Relaxed structures from a DFT study of Si2Cl6 adsorbed on fluorinated rutile TiO2(110), with 5.2 terminal F and 5.2 bridging F per nm²

They can include metastable forms and reference structures, such as a clean host or a free molecule. Learned potentials proposed many of the starting structures, and made any amorphous part.

A slab (Cl6F12H12O72Si2Ti36), relaxed in r2SCAN+rVV10 with the first 54 atoms held:
140
Lattice="10.9719 0 0 3.3121 10.4601 0 0 0 32" pbc="T T F"
H 0.694 0.504 5
H 3.074 2.247 5
H 5.455 3.991 5
H 7.835 5.734 5
H 10.216 7.477 5
H 12.597 9.221 5
H 6.2 1.511 5.433
O 2.484 1.582 5.391
O 4.865 3.325 5.391
H 8.581 3.255 5.433
H 10.962 4.998 5.433
O 7.245 5.068 5.391
H 2.371 6.741 5.433
O 9.626 6.812 5.391
H 4.751 8.485 5.433
O 12.007 8.555 5.391
H 7.132 10.228 5.433
O 3.415 10.299 5.391
O 6.676 0.872 6.001
O 9.057 2.615 6.001
O 11.438 4.358 6.001
O 2.846 6.102 6.001
O 5.227 7.845 6.001
O 7.608 9.588 6.001
Ti 0 0 7.27
Ti 5.486 0 7.27
O 9.032 0.152 7.27
O 4.321 1.591 7.27
Ti 2.381 1.743 7.27
Ti 7.867 1.743 7.27
O 11.413 1.895 7.27
O 6.701 3.335 7.27
Ti 4.761 3.487 7.27
Ti 10.247 3.487 7.27
O 2.821 3.639 7.27
O 9.082 5.078 7.27
Ti 1.656 5.23 7.27
Ti 7.142 5.23 7.27
O 5.202 5.382 7.27
O 11.463 6.821 7.27
Ti 4.037 6.973 7.27
Ti 9.523 6.973 7.27
O 7.583 7.125 7.27
O 2.871 8.565 7.27
Ti 6.417 8.717 7.27
Ti 11.903 8.717 7.27
O 9.963 8.869 7.27
O 5.252 10.308 7.27
O 6.676 0.872 8.538
O 9.057 2.615 8.538
O 11.438 4.358 8.538
O 2.846 6.102 8.538
O 5.227 7.845 8.538
O 7.608 9.588 8.538
O 2.405 1.735 9.279
O 4.785 3.478 9.281
O 7.166 5.221 9.279
O 9.546 6.964 9.279
O 11.927 8.708 9.279
O 3.336 10.451 9.279
O 8.619 0.723 10.529
Ti 6.682 0.856 10.501
O 4.761 0.999 10.542
O 11 2.466 10.531
Ti 9.062 2.599 10.498
O 7.141 2.742 10.542
O 2.41 4.21 10.529
Ti 11.445 4.343 10.498
O 9.522 4.485 10.544
O 4.79 5.952 10.528
Ti 2.853 6.086 10.501
O 11.903 6.228 10.543
O 7.171 7.697 10.531
Ti 5.232 7.829 10.498
O 3.311 7.971 10.543
O 9.551 9.44 10.529
Ti 7.614 9.574 10.498
O 5.692 9.715 10.544
Ti 1.165 0.83 10.572
Ti 3.547 2.575 10.567
Ti 5.93 4.32 10.572
Ti 8.312 6.064 10.568
Ti 10.692 7.807 10.574
Ti 13.069 9.548 10.572
O 2.397 1.736 11.817
O 4.778 3.478 11.824
O 7.157 5.221 11.816
O 9.54 6.966 11.816
O 11.919 8.708 11.819
O 3.326 10.45 11.816
O 6.695 0.857 12.525
O 9.069 2.596 12.519
O 11.464 4.343 12.519
O 2.868 6.082 12.524
O 5.242 7.823 12.519
O 7.632 9.579 12.519
Ti 7.934 1.658 13.721
Ti 10.314 3.404 13.7
Ti 1.722 5.149 13.72
Ti 4.102 6.892 13.72
Ti 6.485 8.634 13.7
Ti 8.867 10.376 13.721
O 9.031 0.163 13.779
O 4.359 1.553 13.808
O 11.407 1.906 13.761
O 6.738 3.295 13.808
O 2.821 3.65 13.783
O 9.123 5.037 13.785
O 5.202 5.394 13.782
O 11.502 6.78 13.799
O 7.586 7.142 13.761
O 2.91 8.523 13.799
O 9.964 8.882 13.778
O 5.289 10.265 13.785
Ti 2.44 1.673 13.889
Ti 4.819 3.417 13.893
Ti 7.201 5.159 13.889
Ti 9.58 6.901 13.899
Ti 11.963 8.646 13.905
Ti 3.374 10.391 13.9
F 6.7 0.85 15.023
F 9.085 2.6 15.017
F 11.449 4.337 15.016
F 2.863 6.089 15.022
F 5.253 7.835 15.016
F 7.622 9.565 15.017
F 2.335 1.741 15.638
F 7.168 5.286 15.637
F 10.97 0.021 15.651
F 4.754 3.512 15.658
F 9.515 6.991 15.65
F 11.898 8.735 15.656
Cl 4.565 0.972 17.732
Cl 7.239 2.938 17.721
Cl 2.292 4.069 17.752
Cl 4.97 6.033 17.756
Si 5.471 2.547 18.65
Si 4.069 4.451 18.667
Cl 5.864 2.025 20.577
Cl 3.696 4.953 20.603

A slab (Cl6F12H12O72Si2Ti36), relaxed in r2SCAN+rVV10 with the first 54 atoms held:
140
Lattice="10.9719 0 0 3.3121 10.4601 0 0 0 32" pbc="T T F"
H 0.694 0.504 5
H 3.074 2.247 5
H 5.455 3.991 5
H 7.835 5.734 5
H 10.216 7.477 5
H 12.597 9.221 5
H 6.2 1.511 5.433
O 2.484 1.582 5.391
O 4.865 3.325 5.391
H 8.581 3.255 5.433
H 10.962 4.998 5.433
O 7.245 5.068 5.391
H 2.371 6.741 5.433
O 9.626 6.812 5.391
H 4.751 8.485 5.433
O 12.007 8.555 5.391
H 7.132 10.228 5.433
O 3.415 10.299 5.391
O 6.676 0.872 6.001
O 9.057 2.615 6.001
O 11.438 4.358 6.001
O 2.846 6.102 6.001
O 5.227 7.845 6.001
O 7.608 9.588 6.001
Ti 0 0 7.27
Ti 5.486 0 7.27
O 9.032 0.152 7.27
O 4.321 1.591 7.27
Ti 2.381 1.743 7.27
Ti 7.867 1.743 7.27
O 11.413 1.895 7.27
O 6.701 3.335 7.27
Ti 4.761 3.487 7.27
Ti 10.247 3.487 7.27
O 2.821 3.639 7.27
O 9.082 5.078 7.27
Ti 1.656 5.23 7.27
Ti 7.142 5.23 7.27
O 5.202 5.382 7.27
O 11.463 6.821 7.27
Ti 4.037 6.973 7.27
Ti 9.523 6.973 7.27
O 7.583 7.125 7.27
O 2.871 8.565 7.27
Ti 6.417 8.717 7.27
Ti 11.903 8.717 7.27
O 9.963 8.869 7.27
O 5.252 10.308 7.27
O 6.676 0.872 8.538
O 9.057 2.615 8.538
O 11.438 4.358 8.538
O 2.846 6.102 8.538
O 5.227 7.845 8.538
O 7.608 9.588 8.538
O 2.406 1.733 9.279
O 4.786 3.479 9.279
O 7.166 5.22 9.28
O 9.546 6.965 9.28
O 11.928 8.707 9.279
O 3.334 10.45 9.279
O 8.622 0.724 10.53
Ti 6.682 0.854 10.498
O 4.762 0.999 10.541
O 11.002 2.467 10.529
Ti 9.062 2.6 10.501
O 7.144 2.743 10.545
O 2.409 4.209 10.529
Ti 11.443 4.34 10.502
O 9.524 4.486 10.544
O 4.789 5.952 10.53
Ti 2.849 6.085 10.5
O 11.902 6.227 10.544
O 7.171 7.696 10.527
Ti 5.232 7.827 10.498
O 3.311 7.97 10.545
O 9.552 9.44 10.528
Ti 7.612 9.572 10.498
O 5.692 9.714 10.541
Ti 1.173 0.835 10.573
Ti 3.551 2.576 10.573
Ti 5.932 4.32 10.566
Ti 8.315 6.066 10.57
Ti 10.693 7.807 10.575
Ti 13.076 9.553 10.564
O 2.394 1.738 11.819
O 4.778 3.475 11.815
O 7.158 5.225 11.818
O 9.542 6.961 11.82
O 11.917 8.71 11.817
O 3.331 10.45 11.816
O 6.699 0.854 12.516
O 9.089 2.604 12.523
O 11.46 4.339 12.534
O 2.857 6.075 12.523
O 5.247 7.825 12.516
O 7.628 9.571 12.515
Ti 7.939 1.658 13.708
Ti 10.316 3.403 13.729
Ti 1.724 5.146 13.729
Ti 4.105 6.885 13.708
Ti 6.485 8.633 13.707
Ti 8.867 10.377 13.707
O 9.043 0.172 13.762
O 4.361 1.547 13.783
O 11.416 1.904 13.799
O 6.749 3.297 13.784
O 2.824 3.647 13.799
O 9.121 5.038 13.819
O 5.191 5.386 13.762
O 11.501 6.781 13.819
O 7.585 7.141 13.76
O 2.905 8.516 13.784
O 9.961 8.881 13.76
O 5.294 10.265 13.784
Ti 2.442 1.669 13.908
Ti 4.825 3.411 13.89
Ti 7.202 5.157 13.885
Ti 9.577 6.909 13.907
Ti 11.964 8.645 13.885
Ti 3.375 10.383 13.89
F 6.7 0.854 15.012
F 9.071 2.592 15.022
F 11.459 4.34 15.039
F 2.874 6.089 15.022
F 5.247 7.824 15.012
F 7.629 9.57 15.014
F 4.811 3.468 15.645
F 7.081 5.291 15.633
F 11.877 8.803 15.633
F 3.328 10.416 15.645
F 2.408 1.72 15.661
F 9.489 7.034 15.655
Cl 11.964 6.795 17.85
Cl 10.915 1.948 17.879
Cl 2.94 4.133 17.89
Cl 8.968 4.61 17.857
Si 10.485 3.684 18.845
Si 12.383 5.072 18.846
Cl 9.907 3.278 20.751
Cl 1.966 5.509 20.752

A slab (Cl6F12H12O72Si2Ti36), relaxed in r2SCAN+rVV10 with the first 54 atoms held:
140
Lattice="10.9719 0 0 3.3121 10.4601 0 0 0 32" pbc="T T F"
H 0.694 0.504 5
H 3.074 2.247 5
H 5.455 3.991 5
H 7.835 5.734 5
H 10.216 7.477 5
H 12.597 9.221 5
H 6.2 1.511 5.433
O 2.484 1.582 5.391
O 4.865 3.325 5.391
H 8.581 3.255 5.433
H 10.962 4.998 5.433
O 7.245 5.068 5.391
H 2.371 6.741 5.433
O 9.626 6.812 5.391
H 4.751 8.485 5.433
O 12.007 8.555 5.391
H 7.132 10.228 5.433
O 3.415 10.299 5.391
O 6.676 0.872 6.001
O 9.057 2.615 6.001
O 11.438 4.358 6.001
O 2.846 6.102 6.001
O 5.227 7.845 6.001
O 7.608 9.588 6.001
Ti 0 0 7.27
Ti 5.486 0 7.27
O 9.032 0.152 7.27
O 4.321 1.591 7.27
Ti 2.381 1.743 7.27
Ti 7.867 1.743 7.27
O 11.413 1.895 7.27
O 6.701 3.335 7.27
Ti 4.761 3.487 7.27
Ti 10.247 3.487 7.27
O 2.821 3.639 7.27
O 9.082 5.078 7.27
Ti 1.656 5.23 7.27
Ti 7.142 5.23 7.27
O 5.202 5.382 7.27
O 11.463 6.821 7.27
Ti 4.037 6.973 7.27
Ti 9.523 6.973 7.27
O 7.583 7.125 7.27
O 2.871 8.565 7.27
Ti 6.417 8.717 7.27
Ti 11.903 8.717 7.27
O 9.963 8.869 7.27
O 5.252 10.308 7.27
O 6.676 0.872 8.538
O 9.057 2.615 8.538
O 11.438 4.358 8.538
O 2.846 6.102 8.538
O 5.227 7.845 8.538
O 7.608 9.588 8.538
O 2.404 1.734 9.279
O 4.786 3.478 9.279
O 7.167 5.221 9.279
O 9.548 6.964 9.28
O 11.927 8.708 9.281
O 3.338 10.451 9.28
O 8.62 0.723 10.529
Ti 6.677 0.854 10.499
O 4.761 0.998 10.542
O 11.001 2.466 10.531
Ti 9.06 2.595 10.499
O 7.142 2.742 10.543
O 2.409 4.209 10.529
Ti 11.439 4.341 10.501
O 9.523 4.485 10.546
O 4.789 5.952 10.53
Ti 2.849 6.081 10.501
O 11.903 6.228 10.544
O 7.17 7.695 10.53
Ti 5.227 7.827 10.499
O 3.31 7.97 10.544
O 9.552 9.44 10.529
Ti 7.611 9.568 10.498
O 5.692 9.714 10.544
Ti 1.16 0.826 10.567
Ti 3.541 2.569 10.573
Ti 5.921 4.312 10.572
Ti 8.3 6.055 10.573
Ti 10.684 7.801 10.568
Ti 13.062 9.542 10.579
O 2.398 1.735 11.82
O 4.777 3.478 11.82
O 7.157 5.22 11.819
O 9.539 6.966 11.821
O 11.922 8.704 11.822
O 3.327 10.452 11.82
O 6.699 0.855 12.519
O 9.08 2.596 12.52
O 11.464 4.343 12.526
O 2.863 6.08 12.527
O 5.24 7.823 12.518
O 7.631 9.571 12.516
Ti 7.934 1.661 13.712
Ti 10.318 3.401 13.712
Ti 1.724 5.145 13.729
Ti 4.104 6.888 13.716
Ti 6.487 8.629 13.704
Ti 8.867 10.376 13.71
O 9.032 0.163 13.776
O 4.362 1.548 13.788
O 11.419 1.91 13.776
O 6.746 3.293 13.791
O 2.824 3.648 13.797
O 9.122 5.038 13.801
O 5.199 5.389 13.783
O 11.499 6.779 13.816
O 7.576 7.133 13.759
O 2.91 8.523 13.81
O 9.968 8.884 13.768
O 5.289 10.262 13.788
Ti 2.443 1.666 13.897
Ti 4.823 3.412 13.9
Ti 7.202 5.159 13.903
Ti 9.583 6.901 13.888
Ti 11.96 8.649 13.912
Ti 3.373 10.386 13.895
F 6.696 0.855 15.017
F 9.08 2.596 15.018
F 11.451 4.338 15.024
F 2.868 6.088 15.027
F 5.258 7.825 15.013
F 7.628 9.567 15.013
F 10.967 0.039 15.648
F 9.466 7.032 15.637
F 2.394 1.719 15.652
F 4.794 3.474 15.654
F 7.137 5.252 15.654
F 11.888 8.749 15.662
Cl 2.545 3.995 17.734
Cl 3.652 8.181 17.719
Cl 11.161 6.301 18.035
Si 1.774 5.423 18.958
Si 3.399 7.036 19.384
Cl 5.153 6.128 19.863
Cl 12.154 4.574 20.708
Cl 2.795 8.222 20.92

A slab (Cl6F12H12O72Si2Ti36), relaxed in r2SCAN+rVV10 with the first 54 atoms held:
140
Lattice="10.9719 0 0 3.3121 10.4601 0 0 0 32" pbc="T T F"
H 0.694 0.504 5
H 3.074 2.247 5
H 5.455 3.991 5
H 7.835 5.734 5
H 10.216 7.477 5
H 12.597 9.221 5
H 6.2 1.511 5.433
O 2.484 1.582 5.391
O 4.865 3.325 5.391
H 8.581 3.255 5.433
H 10.962 4.998 5.433
O 7.245 5.068 5.391
H 2.371 6.741 5.433
O 9.626 6.812 5.391
H 4.751 8.485 5.433
O 12.007 8.555 5.391
H 7.132 10.228 5.433
O 3.415 10.299 5.391
O 6.676 0.872 6.001
O 9.057 2.615 6.001
O 11.438 4.358 6.001
O 2.846 6.102 6.001
O 5.227 7.845 6.001
O 7.608 9.588 6.001
Ti 0 0 7.27
Ti 5.486 0 7.27
O 9.032 0.152 7.27
O 4.321 1.591 7.27
Ti 2.381 1.743 7.27
Ti 7.867 1.743 7.27
O 11.413 1.895 7.27
O 6.701 3.335 7.27
Ti 4.761 3.487 7.27
Ti 10.247 3.487 7.27
O 2.821 3.639 7.27
O 9.082 5.078 7.27
Ti 1.656 5.23 7.27
Ti 7.142 5.23 7.27
O 5.202 5.382 7.27
O 11.463 6.821 7.27
Ti 4.037 6.973 7.27
Ti 9.523 6.973 7.27
O 7.583 7.125 7.27
O 2.871 8.565 7.27
Ti 6.417 8.717 7.27
Ti 11.903 8.717 7.27
O 9.963 8.869 7.27
O 5.252 10.308 7.27
O 6.676 0.872 8.538
O 9.057 2.615 8.538
O 11.438 4.358 8.538
O 2.846 6.102 8.538
O 5.227 7.845 8.538
O 7.608 9.588 8.538
O 0.03 0 9.306
O 2.397 1.733 9.322
O 4.782 3.481 9.322
O 7.154 5.215 9.311
O 9.532 6.958 9.302
O 11.928 8.711 9.299
Ti 10.727 7.833 10.407
O 8.626 0.714 10.537
Ti 6.691 0.859 10.482
Ti 3.591 2.608 10.537
Ti 9.069 2.607 10.477
O 2.41 4.213 10.55
Ti 11.449 4.353 10.482
Ti 8.255 6.025 10.533
Ti 2.857 6.097 10.483
O 11.892 6.247 10.539
O 7.179 7.691 10.543
Ti 5.239 7.837 10.482
O 3.304 7.985 10.548
O 9.562 9.426 10.531
Ti 7.623 9.576 10.483
Ti 13.205 9.651 10.515
O 4.76 1.001 10.556
O 11.005 2.468 10.557
O 7.136 2.746 10.565
O 9.515 4.498 10.551
O 4.789 5.952 10.556
O 5.692 9.723 10.566
Ti 1.26 0.902 10.663
Ti 5.92 4.316 10.663
O 11.904 8.698 11.835
O 2.404 1.74 11.859
O 4.772 3.475 11.86
O 7.161 5.238 11.854
O 9.56 6.977 11.855
O 3.316 10.443 11.85
O 6.693 0.833 12.534
O 9.068 2.603 12.523
O 11.447 4.382 12.534
O 2.84 6.112 12.538
O 5.24 7.838 12.536
O 7.648 9.565 12.539
Ti 9.546 6.95 13.641
Ti 11.92 8.711 13.609
Ti 7.858 1.758 13.715
Ti 10.283 3.447 13.709
Ti 1.68 5.216 13.743
Ti 4.07 6.938 13.732
Ti 6.419 8.73 13.727
Ti 8.808 10.452 13.748
O 9.009 0.137 13.846
O 4.355 1.554 13.833
O 11.409 1.915 13.802
O 6.745 3.312 13.83
O 2.814 3.658 13.834
O 5.196 5.404 13.815
O 5.279 10.266 13.826
O 9.117 5.061 13.859
O 11.495 6.819 13.919
O 7.63 7.154 13.873
O 2.86 8.531 13.896
O 9.983 8.856 13.939
Ti 14.273 10.439 13.948
Ti 2.4 1.732 13.963
Ti 4.773 3.476 13.961
Ti 7.176 5.244 13.971
F 9.08 2.581 15.032
F 6.681 0.89 15.054
F 11.44 4.34 15.056
F 2.876 6.082 15.065
F 5.252 7.83 15.051
F 7.612 9.588 15.065
F 10.986 0.061 15.716
F 2.38 1.734 15.72
F 4.783 3.489 15.718
F 7.099 5.278 15.734
F 9.665 6.63 16.067
Cl 11.6 9.293 16.735
Si 9.917 6.024 17.536
Cl 9.168 4.178 17.669
Cl 11.906 5.958 17.822
Cl 3.644 8.36 17.864
F 10.099 0.577 18.248
Si 13.016 9.522 18.195
Cl 9.003 7.297 18.79
Cl 12.163 9.064 19.962

A slab (Cl6F12H12O72Si2Ti36, net moment 2 μB), relaxed in r2SCAN+rVV10 with the first 54 atoms held:
140
Lattice="10.9719 0 0 3.3121 10.4601 0 0 0 32" pbc="T T F"
H 0.694 0.504 5
H 3.074 2.247 5
H 5.455 3.991 5
H 7.835 5.734 5
H 10.216 7.477 5
H 12.597 9.221 5
H 6.2 1.511 5.433
O 2.484 1.582 5.391
O 4.865 3.325 5.391
H 8.581 3.255 5.433
H 10.962 4.998 5.433
O 7.245 5.068 5.391
H 2.371 6.741 5.433
O 9.626 6.812 5.391
H 4.751 8.485 5.433
O 12.007 8.555 5.391
H 7.132 10.228 5.433
O 3.415 10.299 5.391
O 6.676 0.872 6.001
O 9.057 2.615 6.001
O 11.438 4.358 6.001
O 2.846 6.102 6.001
O 5.227 7.845 6.001
O 7.608 9.588 6.001
Ti 0 0 7.27
Ti 5.486 0 7.27
O 9.032 0.152 7.27
O 4.321 1.591 7.27
Ti 2.381 1.743 7.27
Ti 7.867 1.743 7.27
O 11.413 1.895 7.27
O 6.701 3.335 7.27
Ti 4.761 3.487 7.27
Ti 10.247 3.487 7.27
O 2.821 3.639 7.27
O 9.082 5.078 7.27
Ti 1.656 5.23 7.27
Ti 7.142 5.23 7.27
O 5.202 5.382 7.27
O 11.463 6.821 7.27
Ti 4.037 6.973 7.27
Ti 9.523 6.973 7.27
O 7.583 7.125 7.27
O 2.871 8.565 7.27
Ti 6.417 8.717 7.27
Ti 11.903 8.717 7.27
O 9.963 8.869 7.27
O 5.252 10.308 7.27
O 6.676 0.872 8.538
O 9.057 2.615 8.538
O 11.438 4.358 8.538
O 2.846 6.102 8.538
O 5.227 7.845 8.538
O 7.608 9.588 8.538
O 0.029 0.001 9.305
O 2.397 1.735 9.322
O 4.781 3.482 9.322
O 7.154 5.216 9.31
O 9.532 6.96 9.302
O 11.926 8.712 9.298
Ti 10.727 7.834 10.408
O 8.625 0.716 10.537
Ti 6.69 0.859 10.472
Ti 3.591 2.608 10.539
Ti 9.068 2.608 10.468
Ti 11.449 4.353 10.473
Ti 8.255 6.025 10.534
Ti 2.857 6.097 10.474
O 11.891 6.248 10.539
O 7.178 7.692 10.543
Ti 5.238 7.838 10.473
O 3.303 7.986 10.547
O 9.561 9.427 10.533
Ti 7.623 9.576 10.474
Ti 13.204 9.652 10.516
O 4.759 1.002 10.556
O 11.004 2.469 10.558
O 7.135 2.747 10.566
O 2.409 4.214 10.551
O 9.514 4.5 10.55
O 4.788 5.953 10.557
O 5.692 9.724 10.566
Ti 1.26 0.903 10.662
Ti 5.92 4.316 10.662
O 11.904 8.699 11.835
O 3.316 10.444 11.85
O 2.403 1.742 11.859
O 4.771 3.476 11.86
O 7.16 5.239 11.854
O 9.559 6.978 11.855
O 6.692 0.834 12.534
O 9.066 2.606 12.523
O 11.445 4.383 12.534
O 2.838 6.114 12.538
O 5.239 7.84 12.536
O 7.646 9.567 12.538
Ti 9.544 6.953 13.641
Ti 11.918 8.714 13.61
Ti 7.857 1.759 13.712
Ti 10.281 3.45 13.706
Ti 1.679 5.218 13.739
Ti 4.068 6.94 13.729
Ti 6.417 8.732 13.724
Ti 8.805 10.455 13.743
O 9.008 0.139 13.845
O 4.354 1.556 13.833
O 11.406 1.917 13.801
O 6.743 3.313 13.829
O 2.813 3.661 13.834
O 5.194 5.406 13.814
O 5.277 10.268 13.825
O 9.116 5.064 13.859
O 11.492 6.821 13.918
O 7.629 7.156 13.873
O 2.858 8.533 13.897
O 9.982 8.857 13.938
Ti 14.272 10.441 13.948
Ti 2.397 1.734 13.962
Ti 4.772 3.479 13.961
Ti 7.174 5.245 13.97
F 9.078 2.583 15.03
F 6.68 0.892 15.052
F 11.438 4.342 15.054
F 2.873 6.085 15.064
F 5.25 7.832 15.051
F 7.612 9.589 15.063
F 10.983 0.064 15.716
F 2.379 1.736 15.719
F 4.781 3.491 15.718
F 7.098 5.279 15.733
F 9.662 6.632 16.065
Cl 11.593 9.296 16.729
Si 9.914 6.025 17.533
Cl 9.168 4.178 17.665
Cl 11.902 5.963 17.822
Cl 3.635 8.368 17.868
F 10.086 0.587 18.241
Si 13.006 9.531 18.191
Cl 8.995 7.296 18.787
Cl 12.146 9.078 19.957
